ordered Mg0.5Hg0.5SiP2 in I-4, tetragonal (at 600 K) was studied in r2SCAN, where its force from third-order IFCs as % of that from second-order IFCs at classical thermal displacements equals 23, its percent 4-phonon contribution to τ⁻¹ of heat-carrying phonons equals 26 and its coherences' conductivity κC as a percentage of total lattice thermal conductivity equals 7. Within r2SCAN, breyite (calcium metasilicate) in P-1, triclinic (at 300 K) is found to have a force from third-order IFCs as % of that from second-order IFCs at classical thermal displacements of 14, a percent 4-phonon contribution to τ⁻¹ of heat-carrying phonons of 7 and a coherences' conductivity κC as a percentage of total lattice thermal conductivity of 17. Within r2SCAN, Ba4 Mg1 N6 Si2 in Fddd, orthorhombic (at 600 K) is found to have a force from third-order IFCs as % of that from second-order IFCs at classical thermal displacements of 21, a percent 4-phonon contribution to τ⁻¹ of heat-carrying phonons of 19 and a coherences' conductivity κC as a percentage of total lattice thermal conductivity of 25. Within r2SCAN, B4 Ce1 Os4 in P42/n, tetragonal (at 600 K) is found to have a force from third-order IFCs as % of that from second-order IFCs at classical thermal displacements of 18, a percent 4-phonon contribution to τ⁻¹ of heat-carrying phonons of 5 and a coherences' conductivity κC as a percentage of total lattice thermal conductivity of 3.